Calculated properties

UReB4 (Cmmm)
functional: r²SCAN
average Bader volume of U: 16.6 Å³
average Bader volume of Re: 13.9 Å³
average Bader volume of B: 7.8 Å³

Au3 Nb10 Rh1 Ta2 (Pmmm)
functional: r²SCAN
average Bader volume of Ta: 16.5 Å³
average Bader volume of Nb: 15.9 Å³
average Bader volume of Rh: 20.9 Å³
average Bader volume of Au: 22.7 Å³

Ba3 In1 Sr1 (C2/m)
functional: r²SCAN
average Bader volume of Ba: 44.9 Å³
average Bader volume of Sr: 70.4 Å³
average Bader volume of In: 60.0 Å³

Ba5 Ge2 N6 (C2/c)
functional: r²SCAN
average Bader volume of Ba: 26.4 Å³
average Bader volume of Ge: 10.1 Å³
average Bader volume of N: 18.5 Å³

C9H15N5O3 (P-1)
functional: r²SCAN+rVV10
average Bader volume of C: 7.2 Å³
average Bader volume of H: 5.0 Å³
average Bader volume of O: 16.5 Å³
average Bader volume of N: 12.7 Å³

Nb1 O24 P6 Sb3 (R3)
functional: r²SCAN
average Bader volume of Nb: 9.0 Å³
average Bader volume of Sb: 11.0 Å³
average Bader volume of P: 2.8 Å³
average Bader volume of O: 16.2 Å³

Pd12 Sn3 Ta1 (P4/mmm)
functional: r²SCAN
average Bader volume of Ta: 12.8 Å³
average Bader volume of Pd: 16.1 Å³
average Bader volume of Sn: 15.7 Å³

Ba2 O21 Se2 Ta6 (C2/m)
functional: r²SCAN
average Bader volume of Ba: 24.0 Å³
average Bader volume of Ta: 9.3 Å³
average Bader volume of Se: 14.3 Å³
average Bader volume of O: 14.8 Å³

La2 N5 Nb1 Ta1 (Cmc21)
functional: r²SCAN
average Bader volume of La: 18.2 Å³
average Bader volume of Ta: 11.2 Å³
average Bader volume of Nb: 10.9 Å³
average Bader volume of N: 13.6 Å³

Pd2 Ta1 Ti3 (P4/mmm)
functional: r²SCAN
average Bader volume of Ti: 11.0 Å³
average Bader volume of Ta: 22.6 Å³
average Bader volume of Pd: 21.1 Å³

Al1 Dy1 Pd1 (Pnma)
functional: r²SCAN
average Bader volume of Dy: 17.1 Å³
average Bader volume of Pd: 29.2 Å³
average Bader volume of Al: 12.6 Å³

Ca2Pt4Si3As (P-4m2)
functional: r²SCAN
average Bader volume of Ca: 13.1 Å³
average Bader volume of Pt: 24.3 Å³
average Bader volume of Si: 12.9 Å³
average Bader volume of As: 17.2 Å³

V3WIr6 (P21/m)
functional: r²SCAN
average Bader volume of V: 8.9 Å³
average Bader volume of W: 13.0 Å³
average Bader volume of Ir: 16.7 Å³

Pd1 S12 Ti6 (C2/m)
functional: r²SCAN
average Bader volume of Pd: 15.8 Å³
average Bader volume of Ti: 8.8 Å³
average Bader volume of S: 24.3 Å³

Mg4 Mn1 Pt5 (P4/mmm)
functional: r²SCAN
average Bader volume of Mg: 5.1 Å³
average Bader volume of Mn: 10.3 Å³
average Bader volume of Pt: 24.5 Å³

Al1 Mn1 Rb1 Te3 (Cmcm)
functional: r²SCAN+rVV10
average Bader volume of Rb: 29.6 Å³
average Bader volume of Mn: 14.4 Å³
average Bader volume of Al: 8.0 Å³
average Bader volume of Te: 47.7 Å³